Computed values

Crystal & Symmetry & Functional & Result \\
\hline
barium manganese niobate & P-3m1 & Boltzmann equation in the hybrid HSE06 & share of the lattice thermal conductivity that is tunnelling between modes at 300 K by the Boltzmann equation in HSE06 18.10 %; mean width of the phonons, as a share of their frequency, at 300 K by the Boltzmann equation in HSE06 3.13 % \\
RbErZnSe3 & Cmcm & Boltzmann equation in the hybrid HSE06 & share of the lattice thermal conductivity that is tunnelling between modes at 300 K by the Boltzmann equation in HSE06 8.56 %; ratio of the best direction's lattice thermal conductivity to the worst's at 300 K by the Boltzmann equation in HSE06 5.27; lattice thermal conductivity in its worst direction at 300 K by the Boltzmann equation in HSE06 0.37 W/(m K); mean width of the phonons, as a share of their frequency, at 300 K by the Boltzmann equation in HSE06 3.18 %; mean lattice thermal conductivity in HSE06 at 300 K 1.11 W/(m K) \\
vanadium(III) oxyfluoride & Pmn2_1 & Boltzmann equation in the hybrid HSE06 & share of the lattice thermal conductivity that is tunnelling between modes at 300 K by the Boltzmann equation in HSE06 5.77 %; mean width of the phonons, as a share of their frequency, at 300 K by the Boltzmann equation in HSE06 1.23 % \\
SrSi2B2O8 & Pnma & Boltzmann equation in the hybrid HSE06 & share of the lattice thermal conductivity that is tunnelling between modes at 300 K by the Boltzmann equation in HSE06 10.60 %; ratio of the best direction's lattice thermal conductivity to the worst's at 300 K by the Boltzmann equation in HSE06 1.15; lattice thermal conductivity in HSE06 at 300 K in the worst direction 5.20 W/(m K); mean width of the phonons, as a share of their frequency, at 300 K by the Boltzmann equation in HSE06 1.13 %; mean lattice thermal conductivity at 300 K by the Boltzmann equation in HSE06 5.71 W/(m K) \\